DFT results

Q: What does r²SCAN give for P at the Σ9 (221)[1-10] symmetric tilt grain boundary in fcc Ir (interstitial, 2.25 solute atoms per nm²)?
A: The shortest P-Ir distance is 2.22 Å, the Bader charge of the P solute is 0.30 e and the expansion normal to the boundary, relative to the clean one is 0.21 Å.